DFT results

Mg₃Ga₂O₆ in No. 160, neutral Ga vacancy (5-fold site), 33-atom supercell by r²SCAN → total magnetization of the cell 3 μ_B, largest local magnetic moment (spin contribution) 0.672 μ_B
gamma-Ni₂SiO₄, Ca on the Ni site, 1/16 substitution by r2SCAN+rVV10 → total magnetization of the cell 30 μ_B, largest local magnetic moment (spin contribution) 1.684 μ_B
LiBr in No. 136, Te on the Br site, 1/16 substitution by LDA → total magnetization of the cell 1 μ_B, largest local magnetic moment (spin contribution) 0.347 μ_B
NaBiZr₂O₆ in No. 146, Pb on the Bi site, 1/4 substitution by r²SCAN → total magnetization of the cell 1 μ_B, largest local magnetic moment (spin contribution) 0.179 μ_B
MgB₄ in No. 62, Ta on the Mg site, 1/8 substitution by PBEsol (remark: doubtful: the moment doesn't fit the electron count, so bands are partly filled on this k-mesh) → total magnetization of the cell 0.703 μ_B, largest local magnetic moment (spin contribution) 0.243 μ_B
MgLu₂TiO₆ in No. 14, Bi on the Ti site, 1/4 substitution by r²SCAN → total magnetization of the cell 1 μ_B, largest local magnetic moment (spin contribution) 0.173 μ_B
CrAl₇ in No. 225, neutral Cr antisite on the Al site (next to 12 Al), 32-atom supercell by MS1 (remark: doubtful) → total magnetization of the cell 14.32 μ_B
TiMn₂S₆, neutral Mn vacancy in a sheet, 27-atom supercell by LDA → total magnetization of the cell 14.98 μ_B, largest local magnetic moment (spin contribution) 3.336 μ_B
MgMn₅O₈ in No. 119, Mo on the Mn site (site 1 of 2), 1/10 substitution by PBEsol+SOC (remark: not the ground state; doubtful: the moment doesn't fit the electron count, so bands are partly filled on this k-mesh) → total magnetization of the cell 39.48 μ_B, largest local magnetic moment (spin contribution) 4.367 μ_B, magnitude of the largest atomic orbital magnetic moment 0.010 μ_B
Cs₄RuO₄ in No. 87, N on the O site, 1/16 substitution by BEEF-vdW (remark: not the ground state) → total magnetization of the cell 7 μ_B, largest local magnetic moment (spin contribution) 1.300 μ_B
rock-salt GaN in No. 225, Ag on the Ga site, 1/16 substitution by r²SCAN (remark: doubtful: the moment doesn't fit the electron count, so bands are partly filled on this k-mesh) → total magnetization of the cell 1.556 μ_B, largest local magnetic moment (spin contribution) 0.424 μ_B
BaCdS₂ in No. 62, neutral Ba vacancy, 32-atom supercell by BLYP (remark: doubtful: the moment doesn't fit the electron count, so bands are partly filled on this k-mesh) → total magnetization of the cell 0.800 μ_B, largest local magnetic moment (spin contribution) 0.180 μ_B